First-principles data

DFT (r2SCAN) run on Ti alloyed with N (T = 800 K) finished: free energy of grain boundary segregation = -0.088 eV, E_seg at the most stable site = -0.057 eV, misfit volume ΔV = 4.468 Å3
DFT (r2SCAN) run on W in Ta at 500 K finished: free energy of grain boundary segregation = -0.063 eV, E_seg at the most stable site = -0.024 eV, misfit volume ΔV = -2.586 Å3